Simulation summary

1. beta-Si3N4 (P63/m), P on Si's site next to interstitial O, charge 0, spin 1/2, about Cs symmetry, nucleus: N with 2 Si at 1.72 Å, with the most spin: r2SCAN on HSE06 geometries e²Qq/h (¹⁴N) 5.01 MHz, spin-up minus spin-down electron count in the atom's Voronoi cell 0.759 electrons
2. Si, N at a substitutional site adjacent to C at a substitutional site, charge 0, spin 1/2, about C3v symmetry, nucleus: N with 3 Si at 1.83 Å, part of the defect, 3.56 Å from the atom with the most spin: DD-PBE0 on HSE06 geometries (remark: sensitive to the k-mesh) e²Qq/h (¹⁴N) -3.24 MHz, spin-up minus spin-down electron count in the atom's Voronoi cell 0.007 electrons